(130) Ta3AlC surface (Cmcm) by PBEsol -> surface energy per unit area 2.47 J/m^2
(023) Ga2GeO5 surface (Cmcm) by r2SCAN -> surface energy per unit area 1.13 J/m^2
(001) Cu21Ag19 surface (P1) by r2SCAN -> surface energy per unit area 1.01 J/m^2
(0001) Sr2Mg17 surface (R-3m) by r2SCAN+rVV10 -> surface energy per unit area 0.81 J/m^2